Computed values

trigonal SrTlO6I in P312, No. 149 was studied in r²SCAN, where its shear modulus (Hill average) equals 35.54 GPa, its Young's modulus (Hill average) equals 93.58 GPa, its elastic constant C11 equals 178.3 GPa, its elastic constant C12 equals 105.5 GPa, its elastic constant C13 equals 48.61 GPa and its elastic constant C33 equals 87.03 GPa. Within Stillinger-Weber (force field), tetragonal Cd7STe6 in I-4m2, No. 119 is found to have a shear modulus (Hill average) of 21.64 GPa, a Young's modulus (Hill average) of 55.92 GPa, an elastic constant C11 of 75.35 GPa, an elastic constant C12 of 25.25 GPa, an elastic constant C13 of 33.65 GPa and an elastic constant C33 of 67.90 GPa. Within MACE-MPA-0 (machine-learned potential), Pb2LaTaO6 in C2/m is found to have a shear modulus (Hill average) of 36.42 GPa, a Young's modulus (Hill average) of 97.93 GPa, a Poisson's ratio (Hill average) of 0.344, a longitudinal speed of sound in a polycrystal of 4.198 km/s, a transverse speed of sound in a polycrystal of 2.045 km/s and an elastic Debye temperature of 272.4 K. As measured, SrO (Fm-3m) has a shear modulus of 58.1 GPa (298 K) and a Poisson's ratio of 0.21. As measured, SrO (cubic, Fm-3m) has a Young's modulus of 143 GPa (293 K, polycrystal average from single-crystal data). As measured, SrO (rock salt, Fm-3m) has a longitudinal speed of sound of 5.817 km/s (single crystal, 298 K, Hill average from single-crystal constants, ultrasonic pulse) and a transverse speed of sound of 3.435 km/s (single crystal, 298 K, Hill average from single-crystal constants, ultrasonic pulse). hexagonal strontium monoxide in P63/mmc, No. 194 was studied in MACE-MPA-0 (machine-learned potential), where its shear modulus (Hill average) equals 28.94 GPa, its Young's modulus (Hill average) equals 75.90 GPa, its energy relative to the rocksalt structure equals 47.05 meV/atom, its Poisson's ratio (Hill average) equals 0.311, its longitudinal speed of sound in a polycrystal equals 5.085 km/s and its transverse speed of sound in a polycrystal equals 2.662 km/s. Within PET-MAD-S 1.6 (machine-learned potential), orthorhombic Ta2Pt3 in Immm, No. 71 is found to have a shear modulus (Hill average) of 96.60 GPa, a Young's modulus (Hill average) of 253.4 GPa, a Poisson's ratio (Hill average) of 0.311, a longitudinal speed of sound in a polycrystal of 4.234 km/s, a transverse speed of sound in a polycrystal of 2.216 km/s and an elastic Debye temperature of 292.9 K. trigonal NaCaSbCl6 in P312, No. 149 was studied in MACE-MPA-0+D3(BJ) (machine-learned potential), where its shear modulus (Hill average) equals 9.87 GPa, its Young's modulus (Hill average) equals 25.57 GPa, its elastic constant C11 equals 37.80 GPa, its elastic constant C12 equals 18.02 GPa, its elastic constant C13 equals 13.69 GPa and its elastic constant C33 equals 26.03 GPa. monoclinic WMoRuCo5 in C2, No. 5 was studied in PET-OMat-S (machine-learned potential), where its shear modulus (Hill average) equals 127.6 GPa, its Young's modulus (Hill average) equals 326.2 GPa, its highest zone-centre vibration of the computed cell equals 291.2 cm⁻¹, its energy relative to the Amm2 order equals -0.020 meV/atom, its Poisson's ratio (Hill average) equals 0.278 and its longitudinal speed of sound in a polycrystal equals 5.967 km/s. monoclinic Hg4SSe2Te in C2, No. 5 was studied in Stillinger-Weber (force field), where its shear modulus (Hill average) equals 18.37 GPa, its Young's modulus (Hill average) equals 49.35 GPa, its highest zone-centre vibration of the computed cell equals 332.2 cm⁻¹, its energy relative to the P-4m2 order equals -0.289 meV/atom, its Poisson's ratio (Hill average) equals 0.343 and its longitudinal speed of sound in a polycrystal equals 3.079 km/s.